DFT results

OH-terminated amorphous InGaZnO4 (6.9 OH nm⁻²), Ga atom (in CH3Ga; bonded to C, and to 3 O of the surface) of the adsorbed product of the step O-H* + O-GaMe2* → (O)2GaMe* + CH4 (earlier: GaMe3 binds at O-H and loses Me as CH4), coverage = 0.86/nm2 / r²SCAN ΔSCF on r²SCAN+rVV10 geometries (remark: not checked against measurements; one small patch, and a learned potential made the glass; the surface is metastable, as it has a lower form; the product may have lower forms) / shift in gallium 2p3/2 core-electron binding energy (ΔCEBE) from Ga bonded to 3 C in the free Ga(CH₃)₃ molecule -1.08 eV / initial-state part of the Ga 2p3/2 shift (relative to Ga bonded to 3 C in gaseous GaMe3) -0.27 eV / final-state (screening) part of the Ga 2p3/2 shift (relative to Ga bonded to 3 C in gaseous GaMe3) -0.81 eV